Q: What does B3LYP-D4/C-PCM give for the first transition state in the aqueous cleavage of the Ge-O bond of GeF3-OSi(OH)3 (a cluster model of a silicate of Ge) by water (3 further explicit waters, in pure water, associative path; at this point: Ge-O forms)?
A: The Ge–O(leaving group) distance is 1.711 Å, the abs(ν_imag) is 58 1/cm, the germanium–oxygen separation along the forming bond is 3.352 Å and the ∠(forming bond, bond to LG) is 77 °.

Q: What does B3LYP-D4/C-PCM give for the fourth transition state in the aqueous cleavage of the Ge-O bond of GeF3-OSi(OH)3 (a cluster model of a silicate of Ge) by HF with H3O⁺ (3 further explicit waters, etchant at 1 mol/L, its parts already together, associative path; at this point: H transfer)?
A: The Ge–O(leaving group) distance is 2.014 Å and the abs(ν_imag) is 348 1/cm.

Q: What does B3LYP-D4/C-PCM give for the third transition state in the aqueous cleavage of the Ge-O bond of Ge(OH)3-OSiH3 (a cluster model of SiGe's oxide) by HF (6 further explicit waters, etchant at 1 mol/L, associative path; at this point: Ge-O breaks)?
A: The Ge–O(leaving group) distance is 2.514 Å and the abs(ν_imag) is 101 1/cm.

Q: What does B3LYP-D4/C-PCM give for the third intermediate in the aqueous cleavage of the Ge-O bond of Ge(OH)F2-OSiH3 (a cluster model of SiGe's oxide) by HCl (3 further explicit waters, etchant at 1 mol/L, its parts already together, associative path; at this point: adduct)?
A: The Ge–O(leaving group) distance is 2.042 Å, the Ge–Cl distance to the incoming group is 2.272 Å and the new bond–leaving group bond angle is 90 °.

Q: What does B3LYP-D4/C-PCM give for Ge(OH)₃-OGe(OH)₃ + H2O in water, first intermediate of Ge-O bond hydrolysis (cluster model of GeO₂) (6 further explicit waters, in pure water, associative path; at this point: adduct)?
A: The Ge–O(leaving group) distance is 1.805 Å.

Task: estimate the B3LYP-D4/C-PCM result for the fourth intermediate in the aqueous cleavage of the Ge-O bond of Ge(OH)F2-OSiH3 (a cluster model of SiGe's oxide) by H2O2 (keeping its O-O bond) (3 further explicit waters, etchant at 1 mol/L, associative path; at this point: adduct).
Answer: Ge–O(leaving group) distance 2.059 Å

Task: estimate the B3LYP-D4/C-PCM result for the second activated complex formed as HF acts with H₃O⁺ to break the Ge–O bond of Ge(SiH₃)₃-OH (a cluster mimicking SiGe) in aqueous solution (3 further explicit waters, etchant at 1 mol/L, its parts already together, associative path; at this point: H transfer).
Answer: Ge–O(leaving group) distance 2.509 Å and abs(ν_imag) 260 1/cm

Task: estimate the B3LYP-D4/C-PCM result for the first transition state in the aqueous cleavage of the Ge-O bond of Ge(OH)3-OGe(OH)3 (a cluster model of GeO2) by HF (1 further explicit water, etchant at 1 mol/L, associative path; at this point: Ge-F forms and H transfer).
Answer: Ge–O(leaving group) distance 1.794 Å, abs(ν_imag) 162 1/cm, germanium–fluorine separation along the forming bond 2.287 Å and ∠(forming bond, bond to LG) 81 °

Task: estimate the B3LYP-D4/C-PCM result for the third intermediate in the aqueous cleavage of the Ge-O bond of GeF3-OSi(OH)3 (a cluster model of a silicate of Ge) by water (3 further explicit waters, in pure water, associative path; at this point: adduct).
Answer: Ge–O(leaving group) distance 2.020 Å

Q: What does B3LYP-D4/C-PCM give for the INT3 species formed when water cleaves the Ge-O bond of the GeO₂ cluster model Ge(OH)₃-OGe(OH)₃ in aqueous solution (4 further explicit waters, in pure water, associative path; at this point: adduct)?
A: The Ge–O(leaving group) distance is 2.107 Å.

Q: What does B3LYP-D4/C-PCM give for the fourth transition state in the aqueous cleavage of the Ge-O bond of Ge(OH)F2-OSiH3 (a cluster model of SiGe's oxide) by OH⁻ (3 further explicit waters, etchant at 1 mol/L, associative path; at this point: 2 H transfers)?
A: The Ge–O(leaving group) distance is 1.992 Å and the abs(ν_imag) is 581 1/cm.